{"formula": "rhombohedral In4P2NSb", "sg": "R3m", "xc": "r2SCAN", "energy of formation [eV per atom]": -0.07}